At the r2SCAN+U level, BaNpCl₆ (space group No. 148) shows an abs(m_spin) on Np (SOC) of 2.73 Bohr magnetons and a spin contribution to the total magnetic moment with SOC of 2.87 μB per formula unit.
According to DFT (r2SCAN), Co₂Rh₄Pt₃ (space group No. 12) has an abs(m_spin) on Co (SOC) of 2.26 Bohr magnetons, an abs(m_spin) on Rh (SOC) of 0.60 Bohr magnetons, an abs(m_spin) on Pt (SOC) of 0.27 Bohr magnetons and a spin contribution to the total magnetic moment with SOC of 7.36 μB per formula unit.
At the DFT (r2SCAN) level, Ca2NpO5 (space group C2/c) shows an abs(m_spin) on Np (SOC) of 0.90 Bohr magnetons and a spin contribution to the total magnetic moment with SOC of 0.94 μB per formula unit.
At the r2SCAN+rVV10 level, Rb₃YU₂Te₆ (space group No. 12) shows an abs(m_spin) on U (SOC) of 2.66 Bohr magnetons and a spin contribution to the total magnetic moment with SOC of 5.78 μB per formula unit.